1. NiGaSi2 (No. 156): r²SCAN+rVV10, from the Fermi surface average plasma frequency ω_p 4.43 eV
2. Ba3Pd2ZnP3 (P-62m): r²SCAN, from the Fermi surface average plasma frequency ω_p 2.96 eV
3. FeNiSb4 (No. 10): r²SCAN, from the Fermi surface average plasma frequency ω_p 3.22 eV
4. Y2Cu2Cd (No. 65): r²SCAN, from the Fermi surface average plasma frequency ω_p 4.48 eV
5. YRh3Ga2 (Imma): r²SCAN+rVV10, from the Fermi surface average plasma frequency ω_p 4.58 eV
6. Ti2Au2Cd5 (No. 139): r²SCAN+rVV10, from the Fermi surface average plasma frequency ω_p 5.13 eV
7. KCu4P2 (No. 166): r²SCAN, from the Fermi surface average plasma frequency ω_p 4.06 eV
8. LaCu2Si2 (I4/mmm): r²SCAN, from the Fermi surface average plasma frequency ω_p 4.98 eV
9. MnCoCuGe2 (No. 51): r²SCAN, from the Fermi surface average plasma frequency ω_p 3.47 eV
10. SrCu (P63/mmc): r²SCAN+rVV10, from the Fermi surface average plasma frequency ω_p 3.93 eV
11. NaYSi2 (No. 38): r²SCAN, from the Fermi surface average plasma frequency ω_p 1.91 eV
12. ZrCu2P2 (P-3m1): r²SCAN, from the Fermi surface average plasma frequency ω_p 2.76 eV